| Compound | Case | Theory | Remark | Kinetic energy of the reflected Xe [eV] | Share of its energy that the reflected Xe keeps [%] | Exit angle of the reflected Xe (from the normal) [degrees] | Scattering angle of the reflected Xe (from its incident direction) [degrees] |
|---|---|---|---|---|---|---|---|
| pristine platinum (111) surface | one impact of a neutral 4 eV Xe atom, incidence angle 45° from the surface normal, impact parameters 0.97 and 1.34 Å to two top-layer Pt atoms, slab at 0 K | r2SCAN molecular dynamics | not checked against measurements; one trajectory, not a mean | 2.52 | 63.0 | 52 | 83 |